Simulation summary

isolated system of one neutral potassium atom and one neutral titanium atom, lowest electronic state found, head-on collision, vs. center-of-mass energy by scalar-relativistic MP2 (remark: not checked against measurements) => internuclear separation at closest approach for E = 10 eV 1.573 Å, internuclear separation at closest approach for E = 30 eV 1.271 Å, internuclear separation at closest approach for E = 100 eV 0.951 Å, internuclear separation at closest approach for E = 300 eV 0.716 Å, internuclear separation at closest approach for E = 3000 eV 0.3159 Å
gaseous [In(NH2)3]2 by PBE0-D3(BJ) => d_min(In-N), central atom to ligand 2.053 Å, longest In–N distance from central atom to ligand 2.209 Å, intrinsic atomic orbital charge on the central In 1.13 e, atoms-in-molecules (AIM) charge of the central In atom 1.66 e, distance between the two central atoms 3.306 Å
Ru (P63/mmc), Rh on Ru's site at the top of the slip by 1/3[-12-10] on (10-10) by PBEsol on r²SCAN geometries (remark: not checked against measurements; the reference site may not be converged) => segregation energy at the site closest to the fault plane (negative = bound) -0.107 eV
gaseous FeO2, name: iron dioxide by B2GP-PLYP-D3(BJ)//ωB97X-D3(BJ) (remark: not checked against measurements; a ground state's spin is unsure) => EA_vert 2.43 eV, adiabatic electron affinity (AEA) 2.82 eV, vertical detachment energy (VDE) of the anion 3.37 eV
hydroxylated monoclinic HfO2(001), with 7.6 bridging OH per nm², band of the bend of OH bonded to two Hf (the 3rd highest in wavenumber of 3 such; 3 modes per cell) at the reacting site before the step O-H* + HfCl4 → O-HfCl3* + HCl, 1.1 nm² cell by r²SCAN+rVV10 (remark: such values missed their lab check in r2SCAN+rVV10; less sure, as it couples to atoms that were held) => lowest harmonic frequency in the band 622 cm⁻¹, harmonic wavenumber of the highest mode in the band 643 cm⁻¹, harmonic infrared absorption frequency for surface-normal polarisation 634 cm⁻¹, IR frequency in the harmonic approximation, with the E-field along the surface 629 cm⁻¹
clean Mo(110), reaction MoO2Cl2 → MoO2Cl* + Cl* at a full inhibitor layer of acetic acid (bound by AcOH → C2H3O* + O* + ½ H2; 3.9 per nm²), less one molecule per cell,, 1.54 nm² supercell by r²SCAN+rVV10 => Bader charge on the reacting Cl atom in the transition state -0.60 e
amorphous InGaZnO4 (a-InGaZnO4), O atom (bonded to 2 In and 1 Ga; 3.07 Å from the defect) at an O vacancy holding one H (charge -1; as H on metal; the missing O was bonded to 2 In and 1 Zn; nearest metals In at 1.9 Å, Zn at 2.2 Å, In at 2.2 Å, Ga at 3.3 Å and Ga at 3.6 Å) by r2SCAN (remark: not checked against measurements; a learned potential made the glass; it may ionize in a larger cell; metals trap two of the electrons, and in HSE06 such forms are almost never as stable as charge +1; includes a lasting rearrangement of the glass; without the cell's charged background, about 0.2 eV higher per unit of positive charge; with the core hole its sign may differ) => O 1s BE shift (initial state only) vs. mean O BE of the defect-free film -0.16 eV, O 1s BE shift (initial state only, same atom, defective minus pristine) 0.48 eV
an adlayer of CHC on Al/Sc-terminated Al3Sc(111), 1.16 nm² cell by rev-vdW-DF2 (remark: the surface itself rearranges; at best metastable in rev-vdW-DF2; lies above a mixture of thinner and denser layers in rev-vdW-DF2; may be far too high, as forms that rebuild the surface were set aside) => Φ(θ = 7.7 nm⁻²) 3.88 eV
isolated system of one neutral tin atom and one neutral xenon atom, lowest-energy state found, classical scattering from the repulsive branch, as a function of c.m. collision energy by scalar-relativistic LDA (remark: not checked against measurements) => σ_MT(E = 100 eV) 5.98 Å², σ_MT(E = 300 eV) 3.75 Å², σ_MT(E = 1000 eV) 2.12 Å², σ_MT(E = 3000 eV) 1.13 Å²
a shorted capacitor of polar (Pca21) Hf0.5Zr0.5O2 (001) between Mo(110) electrodes, 8 cation planes thick, ordered alloy, bcc Mo strained to fit the film, abrupt single-domain model, polarization counted from cubic fluorite, with 1/2 F added for each outermost cation at its top interface by LDA on r²SCAN+rVV10 geometries (remark: not checked against measurements; such voltages were far off in lab checks, mostly with the wrong sign) => built-in voltage V_bi (top minus bottom electron barrier, D = 0) -0.01 V
amorphous Ta2O5 with 4.7 OH per nm², reaction O-H* + Ru(PhEt)(Et-chd) → O-Ru(PhEt)(Et-chd·H)* (Ru(PhEt)(Et-chd) = (1-ethyl-1,4-cyclohexadiene)(ethylbenzene)ruthenium), 1.27 nm² cell, gas at 10 Pa by transition-state theory on ωB97M-V//r²SCAN+rVV10 (remark: r2SCAN+rVV10 missed its lab check on sticking probabilities; a lower path may exist; a structure isn't fully relaxed; one patch of a glass that a learned potential made; the slab has a lower form; with estimated vibrations) => E_a(from adsorbed state, 250 °C) in the Arrhenius rate law 0.61 eV, log10(k/s⁻¹) from the adsorbed state at 250 °C 5.8, log10 of the forward rate per site in s⁻¹ at 250 °C, ignoring the reverse reaction 4.1
the gas-phase dissociative electron attachment e⁻ + Hf(SMe)4 → Hf(SMe)3 + SMe⁻ by ωB97M-V//ωB97X-D3(BJ) (remark: not checked against measurements) => thermochemical onset at 0 K 2.20 eV
dried amorphous SiO2 surface with strained, exposed Si and a free OH density of 1.4 nm⁻², surface O atom (bonded to 2 Si, and to Mo of the adsorbate; 0.5 Å below the adsorbate-free surface's top heavy atom) beside intact adsorbed MoOCl4, adsorbed at an areal density of 0.69/nm² by HSE06 ΔSCF on r²SCAN+rVV10 geometries (remark: its lab check passed, but had no case like this; one small patch, and a learned potential made the glass; the surface is metastable, as it has a lower form; at best metastable, as a reacted form is lower) => O 1s core-electron binding energy (CEBE) from the adsorbate-free substrate's vacuum level on a scale anchored to one measured line 537.79 eV, ΔE_B(O 1s) relative to the substrate line -0.37 eV
Cu3Au-type Pt3Ti by PBEsol + Boltzmann transport with electron-phonon scattering (remark: the same calculation in r2SCAN missed its lab check) => phonon contribution to the electrical resistivity at 295 K 13.6 μΩ cm, phonon-limited electron mean free path at 295 K, calculated as ρλ divided by the phonon-limited resistivity 23.9 nm
an O vacancy near the interface of amorphous HfO2 on amorphous InGaZn4O7, 6.6 Å into the amorphous InGaZn4O7 from interface 2, at a site bonded to 1 Ga + 1 In + 2 Zn by HSE06 (remark: one site in one model; a lower structure may be missing; this method missed its lab check) => effective correlation energy U for defect charge q = +1 -1.17 eV
short-circuited metal-insulator-metal stack (metal: Pt(111), insulator: wurtzite Al0.67Sc0.33N(0001)), 8 cation planes thick, ordered alloy with zigzag chains of the rarer cation, fcc Pt strained to fit the film, single domain, with 1 N added for each outermost cation at its top interface, at the bottom electrode by spin-polarized r²SCAN+rVV10 on geometries relaxed without spin (remark: the same calculation in r2SCAN+rVV10 missed its lab check; an interface reacted; includes any change in the interface's bonding) => switching-induced shift of the electron injection barrier (P away from minus toward the electrode) -0.37 eV
one extra H2O molecule (intact or dissociated into two OH groups) in amorphous In-Ga-Zn-O (In:Ga:Zn = 5:1:6), at a site beside a void where it rests at charge 0 as two hydroxyls, with O bonded to In at 2.18 Å, In at 2.29 Å, In at 2.34 Å, and O bonded to Zn at 1.98 Å, In at 2.18 Å, Fermi level at the conduction band minimum, against water vapour by HSE06 (remark: a learned potential made the glass; not checked against measurements, and a related check on crystals missed; without dispersion; one site in one model; includes a lasting rearrangement of the glass) => E_f (q = 0) -0.65 eV
4H-SiC, interstitial rhodium atom, total magnetic moment 0 μB for q = +3 and 1 μB for q = +2 by HSE06 => (+3/+2) level relative to the valence band maximum 0.62 eV, (+3/+2) level's depth below the conduction band minimum 2.52 eV
Ir adatom on freestanding pristine 1H-WSe2 monolayer, biaxially stretched by 6% by HSE06+rVV10 on r²SCAN+rVV10 geometries (remark: the same calculation in r2SCAN+rVV10 missed its lab check) => E_b at the lowest-energy site, relative to the free atom (positive = bound) 6.12 eV, E_TS − E_free atom for penetration through the sheet -4.23 eV
Rh (Fm-3m), interstitial fluorine atom, most favorable position, F 4-fold coordinated by Rh by r2SCAN => net Bader charge of fluorine -0.64 e, F Bader volume 7.1 Å³
bare CoSi2(111), ending in a Si-Co-Si trilayer, N atom (bonded to 2 H and C, and to Si of the surface) of intact adsorbed tBuNH2, coverage 0.91 per nm² by r²SCAN ΔSCF on r²SCAN+rVV10 geometries (remark: not checked against measurements) => core-level N 1s binding-energy shift (relative to N bonded to 2 H and C in gaseous tBuNH2, after adding the adsorbate-free surface's work function) 1.00 eV, initial-state part of the N 1s shift (relative to N bonded to 2 H and C in gaseous tBuNH2, after adding the adsorbate-free surface's work function) 3.97 eV, final-state (screening) part of the N 1s shift (relative to N bonded to 2 H and C in gaseous tBuNH2, after adding the adsorbate-free surface's work function) -2.97 eV
surface reaction CH2NH_ads → CHNH_ads + H_ads on C54-type TiSi2(131) terminated by both Si and Ti atoms (axis convention a < b < c) by harmonic transition-state theory on r²SCAN+rVV10//rev-vdW-DF2 (remark: the same calculation in rev-vdW-DF2 missed its lab check on barriers) => log10(k_1/s⁻¹), forward step, T = 200 °C 7.5, log10(k_1/s⁻¹), forward step, T = 300 °C 8.6, log10(k_1/s⁻¹), forward step, T = 400 °C 9.3, 300 °C reverse rate constant per site at unit coverages, log10(k/s⁻¹) 9.0, log10 of the reaction probability per gas-surface collision at 300 °C 0.0
In-Ga-Zn oxide (amorphous, 2:1:1 metal atomic ratio), O atom (bonded to 3 In and 1 Zn; 3.16 Å from the defect) at an O vacancy holding one H (charge +1; as H on metal; the missing O was bonded to 1 In and 2 Ga; nearest metals Ga at 1.8 Å, In at 2.0 Å, Ga at 2.7 Å, Zn at 3.2 Å and In at 3.3 Å) by HSE06 on r²SCAN geometries (remark: such values missed their lab check; a learned potential made the glass) => ¹⁷O NMR quadrupolar coupling parameter C_Q 2.66 MHz
adlayer of Me-amd on Ni-terminated δ-Ni2Si(100) (axes b < a < c), 1.05 nm² cell, Me-amd: N,N'-dimethylacetamidinate by rev-vdW-DF2 (remark: not checked against measurements; the surface itself rearranges; a forced packing, past saturation) => Ē_f per adsorbate (θ = 4.8 nm⁻², zero of energy: CH4(g), NH3(g), H2(g)) 4.30 eV